Calculated properties

a (100)-oriented In<sub>3</sub>B<sub>2</sub>PAs<sub>4</sub> surface (space group Imm2) (5.7 Å thick film) was studied in r²SCAN, where its work function Φ equals 4.76 eV.

The (110) surface of Mg2NbIr (space group F-43m) (4.5 Å film) was studied in r²SCAN+rVV10, where its work function Φ equals 3.80 eV.

Within vdW-DF, a (100)-oriented IrPt surface (space group P4/nmm) (6.8 Å thick film) is found to have a work function Φ of 4.88 eV.

a (010)-oriented Au<sub>3</sub>In<sub>4</sub>Sb<sub>2</sub> surface (space group Immm) (9.4 Å thick film) was studied in HSE06, where its work function Φ equals 4.47 eV.

a (11-20)-oriented LaTaSi<sub>3</sub> surface (space group P6<sub>3</sub>/mmc) (6.2 Å thick film) was studied in HSEsol+SOC, where its work function Φ equals 4.63 eV.

A (100) thin film of WMo (thickness ~8 Å, Ta replacing the outermost Mo atoms) was studied in rev-vdW-DF2, where its work function Φ equals 4.30 eV.

Within HSE12s, a (11-20)-oriented PtCu<sub>2</sub> surface (space group P-3m1) (8.0 Å thick film) is found to have a work function Φ of 4.56 eV.

A (100) thin film of CaAgCuSi<sub>2</sub> (thickness ~8 Å, Cd replacing the outermost Ag atoms) was studied in optB88-vdW, where its work function Φ equals 4.18 eV.